β-TeO2 [Pbca], Sb on Te's site; r²SCAN+rVV10 with HSE06 band edges; (0/−) acceptor level above the valence band: 1.18 eV; (0/−) acceptor level below the conduction band: 2.11 eV
Ca5BaTe6 [C2/m], H interstitial defect; DD-RSH-CAM; (+/−) transition level above the valence band: 1.36 eV; (+/−) transition level below the conduction band: 1.32 eV